Simulation summary

Formula & Symmetry & System & Theory & Remark & Result \\
\hline
Au5Ag6In3 & P3m1, No. 156 & -2.25% biaxial strain in the (0001) plane, other dimensions held & PBEsol & doubtful & E_strained − E_unstrained 14.66 meV atom⁻¹ \\
MoNi2Sn & Fm-3m, No. 225 & +0.5% biaxial strain in the (001) plane & MACE-MPA-0 (machine-learned potential) & - & E_strained − E_unstrained -0.193 meV atom⁻¹; mean in-plane stress (negative in compression) -0.396 GPa \\
6H-SiC & P63mc & +1.2% biaxial strain in the (11-20) plane & Tersoff (force field) & - & E_strained − E_unstrained 4.922 meV atom⁻¹; mean in-plane stress (negative in compression) 6.237 GPa \\
WMoS4 & P-6m2 & +2.4% uniaxial strain along [0001] & GFN1-xTB (tight binding) & doubtful: it relaxed to a cell whose proportions differ from the given one's by over 8% & E_strained − E_unstrained 2.247 meV atom⁻¹; σ (uniaxial, tension positive) 1.602 GPa \\
HfZr3Ti2N6 & Cm & +1% biaxial strain in the (001) plane, other dimensions held & PET-OMat-S (machine-learned potential) & - & E_strained − E_unstrained 3.852 meV atom⁻¹; mean in-plane stress (negative in compression) 5.372 GPa \\
NbOsO4 & Cmmm, No. 65 & -1% uniaxial strain along [100] & MACE-MPA-0 (machine-learned potential) & - & E_strained − E_unstrained 0.647 meV atom⁻¹; σ (uniaxial, tension positive) -1.780 GPa \\
Sc4Se3Te3 & C2, No. 5 & +3.6% shear strain between [010] and [001] & PET-OMAD-S (machine-learned potential) & - & E_strained − E_unstrained 2.357 meV atom⁻¹; shear component of the stress tensor 0.878 GPa \\
Mg3Se2Te & P3m1, No. 156 & -1.5% biaxial strain in the (0001) plane & WC & - & E_strained − E_unstrained 2.853 meV atom⁻¹; mean in-plane stress (negative in compression) -1.068 GPa \\